{"compound": "Si adatom on Ni(111)", "method": "transition-state theory on RPBE", "remark": "the same calculation in r2SCAN+rVV10 missed its lab check on barriers", "hopping rate per path in the easiest direction at 25 °C [s⁻¹]": 5.3e+10, "hopping rate per path in the easiest direction at 100 °C [s⁻¹]": 1.3e+11}
{"compound": "gas-phase negative ion formation via e⁻ + SbFCl → SbF + Cl⁻", "method": "PBE0-D3(BJ)//ωB97X-D3(BJ)", "remark": "not checked against measurements", "minimum energy thermochemically required for the reaction at 0 K [eV]": -0.16}
{"compound": "zinc-blende GaAs", "space_group": "F-43m", "system": "Ti on Ga's site, charge +1, atom: As with 1 Ti at 2.47 Å and 3 Ga at 2.49 Å, 2.5 Å from the defect", "method": "PBEsol ΔSCF on r²SCAN geometries", "remark": "such values missed their lab check; one k-point can split like atoms by about 0.3 eV", "As 3d core-level binding energy shift from the defect-free crystal [eV]": 0.09}
{"compound": "Y2CH2", "space_group": "P-3m1", "system": "r2SCAN structure", "method": "r²SCAN with spin–orbit coupling", "G/A (ballistic) across (0001) [×10¹⁵ S/m²]": 0.0616, "G/A (ballistic) across (101̄0) [×10¹⁵ S/m²]": 0.0491, "G/A (ballistic) across (112̄0) [×10¹⁵ S/m²]": 0.0489, "G/A (ballistic) across (101̄1) [×10¹⁵ S/m²]": 0.0503}
{"compound": "a-InGaZnO₄ at a low density of 5.24 g/cm³", "system": "Ga atom (with a share of the trapped electrons; neighbours O at 1.86, 1.89 and 1.90 Å; nearest metal In at 2.64 Å; 4.2 Å from the defect) at interstitial H (charge -1; as a hydroxyl; nearest metals Zn at 2.5 Å, Ga at 2.5 Å, In at 2.6 Å, In at 2.7 Å and Zn at 3.0 Å)", "method": "r²SCAN ΔSCF", "remark": "not checked against measurements; a learned potential made the glass; metals trap two of the electrons, and in HSE06 such forms are almost never as stable as charge +1; includes a lasting rearrangement of the glass; without the cell's charged background, about 0.2 eV higher per unit of positive charge", "ΔE_B(Ga 2p) with respect to the pristine-film Ga average [eV]": -0.26}
{"compound": "a 5-atom Mn cluster on W(110)", "system": "lowest heaped or upright form", "method": "r²SCAN+rVV10", "minimum intra-cluster Mn-Mn bond length [Å]": 2.57, "shortest distance to a surface W atom [Å]": 2.56, "net Bader charge of the cluster [e]": 0.82, "Σm_Hirshfeld over the cluster atoms (spin only) [μ_B]": 11.8, "cluster–support adhesion energy, E_adh (gas-phase cluster fixed in the adsorbed geometry as reference, positive for binding) [eV]": 11.86}
{"compound": "bare bixbyite-type Y₂O₃(111)", "system": "reaction Y* + HCOOH(g) → Y(HCOO)* + H* (on O) at a top Y atom (originally bonded to 5 O), A = 1.94 nm² per surface cell", "method": "rev-vdW-DF2//r²SCAN+rVV10", "remark": "not checked against measurements; a state may be metastable", "reaction energy of ligand uptake [eV]": -2.48}
{"compound": "pair of neutral Al atoms in vacuum", "system": "lowest electronic state found, interaction energy divided by the bare nuclear Coulomb repulsion", "method": "scalar-relativistic r²SCAN", "remark": "not checked against measurements", "screening function at an interatomic distance of 0.1 Å": 0.513, "screening function at an interatomic distance of 0.125 Å": 0.450, "screening function at an interatomic distance of 0.15 Å": 0.399, "screening function at an interatomic distance of 0.2 Å": 0.315, "screening function at an interatomic distance of 0.25 Å": 0.248, "screening function at an interatomic distance of 0.3 Å": 0.198}